DFT results

r2SCAN+rVV10 shifted to the HSE06 gap gives AgBrF<sub>3</sub> (space group No. 1) a direct optical absorption coefficient α at λ = 589 nm of 41 per μm.
r2SCAN+rVV10 shifted to the HSE06 gap gives KAgMgCl<sub>6</sub> (space group No. 5) a direct optical absorption coefficient α at λ = 589 nm of 32 per μm.
r2SCAN shifted to the HSE06 gap predicts that AgAuS<sub>2</sub> (space group No. 14) has a direct optical absorption coefficient α at λ = 589 nm of 27 per μm.
r2SCAN+rVV10 shifted to the HSE06 gap predicts that CuI2Br4 (space group P1) has a direct optical absorption coefficient α at λ = 589 nm of 33 per μm.
r2SCAN+rVV10 shifted to the HSE06 gap gives CsNbSe<sub>3</sub> (space group No. 36) a direct optical absorption coefficient α at λ = 589 nm of 22 per μm.
r2SCAN shifted to the HSE06 gap gives AgCu<sub>4</sub>F<sub>7</sub> (space group No. 44) a direct optical absorption coefficient α at λ = 589 nm of 7.9 per μm.
r2SCAN+U shifted to the HSE06 gap gives VO<sub>2</sub> (space group No. 44) a direct optical absorption coefficient α at λ = 589 nm of 42 per μm.
r2SCAN+rVV10 shifted to the HSE06 gap predicts that NiC<sub>8</sub>H<sub>12</sub>S<sub>4</sub> (space group No. 2) has a direct optical absorption coefficient α at λ = 589 nm of 4.9 per μm.
r2SCAN+rVV10 shifted to the HSE06 gap predicts that Na<sub>5</sub>AuSb<sub>2</sub> (space group No. 166) has a direct optical absorption coefficient α at λ = 589 nm of 23 per μm.
r2SCAN+rVV10 shifted to the HSE06 gap predicts that Ba3GeSe4 (space group Pm) has a direct optical absorption coefficient α at λ = 589 nm of 15 per μm.
r2SCAN+rVV10 shifted to the HSE06 gap predicts that C<sub>14</sub>H<sub>18</sub>N<sub>2</sub>S<sub>6</sub> (space group No. 2) has a direct optical absorption coefficient α at λ = 589 nm of 36 per μm.
r2SCAN+rVV10 shifted to the HSE06 gap predicts that AuSe4S2Cl2 (space group P-1) has a direct optical absorption coefficient α at λ = 589 nm of 15 per μm.
r2SCAN+U+rVV10 shifted to the HSE06 gap predicts that MoBr<sub>2</sub>Cl<sub>2</sub> (space group No. 12) has a direct optical absorption coefficient α at λ = 589 nm of 13 per μm.
r2SCAN+rVV10 shifted to the HSE06 gap gives C10H8N4I4 (space group P-1) a direct optical absorption coefficient α at λ = 589 nm of 4.2 per μm.
r2SCAN shifted to the HSE06 gap predicts that OsO(PO4) (space group C2/c) has a direct optical absorption coefficient α at λ = 589 nm of 9.5 per μm.
r2SCAN+U+rVV10 shifted to the HSE06 gap gives TiVCl<sub>6</sub> (space group No. 162) a direct optical absorption coefficient α at λ = 589 nm of 16 per μm.
r2SCAN+rVV10 shifted to the HSE06 gap predicts that CsPtO2 (space group Cmcm) has a direct optical absorption coefficient α at λ = 589 nm of 33 per μm.
r2SCAN+rVV10 shifted to the HSE06 gap predicts that KNaAgP (space group No. 11) has a direct optical absorption coefficient α at λ = 589 nm of 13 per μm.
r2SCAN+rVV10 shifted to the HSE06 gap predicts that CsSnH (space group No. 11) has a direct optical absorption coefficient α at λ = 589 nm of 20 per μm.
r2SCAN+rVV10 shifted to the HSE06 gap predicts that Bi<sub>3</sub>Te<sub>2</sub>Cl<sub>10</sub> (space group No. 2) has a direct optical absorption coefficient α at λ = 589 nm of 12 per μm.
r2SCAN+U shifted to the HSE06 gap gives Cr<sub>4</sub>O<sub>3</sub>F<sub>9</sub> (space group No. 1) a direct optical absorption coefficient α at λ = 589 nm of 29 per μm and a η<sub>max</sub> of an ideal 0.5 μm thick solar cell (direct transitions only) of 24.0 %.
r2SCAN+U shifted to the HSE06 gap predicts that Sr<sub>3</sub>LaMn<sub>2</sub>Ti<sub>2</sub>O<sub>12</sub> (space group No. 166) has a direct optical absorption coefficient α at λ = 589 nm of 33 per μm.
r2SCAN shifted to the HSE06 gap gives LiBa<sub>3</sub>TcO<sub>6</sub> (space group No. 15) a direct optical absorption coefficient α at λ = 589 nm of 10 per μm.
r2SCAN+rVV10 shifted to the HSE06 gap gives Cs<sub>2</sub>CuICl<sub>6</sub> (space group No. 139) a direct optical absorption coefficient α at λ = 589 nm of 27 per μm.
r2SCAN shifted to the HSE06 gap + spin-orbit coupling gives RbHgIrF<sub>6</sub> (space group No. 149) a direct optical absorption coefficient α at λ = 589 nm of 5.0 per μm and a η<sub>max</sub> of an ideal 0.5 μm thick solar cell (direct transitions only) of 20.4 %.
r2SCAN+rVV10 shifted to the HSE06 gap gives Ba<sub>2</sub>TeSe<sub>5</sub> (space group No. 8) a direct optical absorption coefficient α at λ = 589 nm of 36 per μm.
r2SCAN+rVV10 shifted to the HSE06 gap gives Rb4NiAs2 (space group R-3m) a direct optical absorption coefficient α at λ = 589 nm of 7.1 per μm.
r2SCAN shifted to the HSE06 gap gives Ba<sub>3</sub>VO<sub>6</sub> (space group No. 36) a direct optical absorption coefficient α at λ = 589 nm of 5.9 per μm.
r2SCAN shifted to the HSE06 gap predicts that AgSO<sub>4</sub> (space group No. 2) has a direct optical absorption coefficient α at λ = 589 nm of 16 per μm.
r2SCAN+rVV10 shifted to the HSE06 gap predicts that KAgAuBr<sub>6</sub> (space group No. 1) has a direct optical absorption coefficient α at λ = 589 nm of 14 per μm.
r2SCAN shifted to the HSE06 gap gives AgVAsO<sub>6</sub> (space group No. 15) a direct optical absorption coefficient α at λ = 589 nm of 26 per μm.
r2SCAN+rVV10 shifted to the HSE06 gap predicts that BaAsSe2 (space group C2) has a direct optical absorption coefficient α at λ = 589 nm of 3.1 per μm.